First-principles data

Sr3Bi2 (space group R-3), at 600 K by r2SCAN+rVV10 -> frequency below which phonons contribute 50% of κL 25 cm⁻¹, frequency below which phonons contribute 90% of κL 66 cm⁻¹
Ca3ScRhO6 (space group R-3c), at T = 600 K by r2SCAN meta-GGA -> frequency below which phonons contribute 50% of κL 98 cm⁻¹, frequency below which phonons contribute 90% of κL 309 cm⁻¹
SrMgVF6 (space group P-31c), at T = 300 K by r2SCAN+U -> frequency below which phonons contribute 50% of κL 56 cm⁻¹, frequency below which phonons contribute 90% of κL 136 cm⁻¹
AgCo5S8 (space group F-43m), at T = 600 K by r2SCAN meta-GGA -> frequency below which phonons contribute 50% of κL 42 cm⁻¹, frequency below which phonons contribute 90% of κL 154 cm⁻¹
τ-MnAl, at T = 600 K by r2SCAN meta-GGA -> frequency below which phonons contribute 50% of κL 149 cm⁻¹, frequency below which phonons contribute 90% of κL 268 cm⁻¹
CuRhSiS4 (space group Imma), at T = 600 K by r2SCAN meta-GGA -> frequency below which phonons contribute 50% of κL 58 cm⁻¹, frequency below which phonons contribute 90% of κL 174 cm⁻¹
VAs2O7 (space group P2_1), at T = 300 K by r2SCAN+U -> frequency below which phonons contribute 50% of κL 56 cm⁻¹, frequency below which phonons contribute 90% of κL 233 cm⁻¹
Sr3Mn2O6 (space group I4/mmm), at T = 600 K by r2SCAN+U -> frequency below which phonons contribute 50% of κL 77 cm⁻¹, frequency below which phonons contribute 90% of κL 328 cm⁻¹
ScIn(PO4)2 (space group I-4m2), at T = 600 K by r2SCAN meta-GGA -> frequency below which phonons contribute 50% of κL 95 cm⁻¹, frequency below which phonons contribute 90% of κL 321 cm⁻¹
epsilon-Fe2O3, at T = 300 K by r2SCAN+U -> frequency below which phonons contribute 50% of κL 63 cm⁻¹, frequency below which phonons contribute 90% of κL 187 cm⁻¹
luzonite-type In0.25Ga0.75N, at T = 300 K by r2SCAN meta-GGA -> frequency below which phonons contribute 50% of κL 97 cm⁻¹, frequency below which phonons contribute 90% of κL 199 cm⁻¹
Sc7BCl12 (space group R3), at T = 300 K by r2SCAN meta-GGA -> frequency below which phonons contribute 50% of κL 45 cm⁻¹, frequency below which phonons contribute 90% of κL 99 cm⁻¹
BiSc3S6 (space group P2_1/m), at T = 300 K by r2SCAN meta-GGA -> frequency below which phonons contribute 50% of κL 80 cm⁻¹, frequency below which phonons contribute 90% of κL 212 cm⁻¹
CuMg2(PO4)2 (space group P-1), at T = 600 K by r2SCAN meta-GGA -> frequency below which phonons contribute 50% of κL 84 cm⁻¹, frequency below which phonons contribute 90% of κL 228 cm⁻¹
Bi(SeO3)Cl (space group Pnma), at T = 300 K by r2SCAN meta-GGA -> frequency below which phonons contribute 50% of κL 35 cm⁻¹, frequency below which phonons contribute 90% of κL 234 cm⁻¹
RbMn2Cl5 (space group Cmcm), at T = 300 K by r2SCAN+U+rVV10 -> frequency below which phonons contribute 50% of κL 35 cm⁻¹, frequency below which phonons contribute 90% of κL 112 cm⁻¹
Mg2CoV2O8 (space group Cmce), at T = 300 K by r2SCAN+U -> frequency below which phonons contribute 50% of κL 78 cm⁻¹, frequency below which phonons contribute 90% of κL 199 cm⁻¹
Pd3(AsO4)2 (space group P-1), at T = 300 K by r2SCAN meta-GGA -> frequency below which phonons contribute 50% of κL 50 cm⁻¹, frequency below which phonons contribute 90% of κL 133 cm⁻¹
TlBiS2 (space group R-3m), at T = 300 K by r2SCAN+rVV10 -> frequency below which phonons contribute 50% of κL 36 cm⁻¹, frequency below which phonons contribute 90% of κL 161 cm⁻¹
MgFeRhO4 (space group P4122), at 600 K by r2SCAN+U -> frequency below which phonons contribute 50% of κL 72 cm⁻¹, frequency below which phonons contribute 90% of κL 124 cm⁻¹
Y6PtO12 (space group R-3), at T = 300 K by r2SCAN meta-GGA -> frequency below which phonons contribute 50% of κL 64 cm⁻¹, frequency below which phonons contribute 90% of κL 153 cm⁻¹
α-BeI2 (space group Ibam), at T = 300 K by r2SCAN+rVV10 -> frequency below which phonons contribute 50% of κL 53 cm⁻¹, frequency below which phonons contribute 90% of κL 394 cm⁻¹
Y2WO6 (space group P2_12_12_1), at T = 600 K by r2SCAN meta-GGA -> frequency below which phonons contribute 50% of κL 50 cm⁻¹, frequency below which phonons contribute 90% of κL 119 cm⁻¹
SrGa4O7 (space group C2/c), at T = 600 K by r2SCAN meta-GGA -> frequency below which phonons contribute 50% of κL 53 cm⁻¹, frequency below which phonons contribute 90% of κL 201 cm⁻¹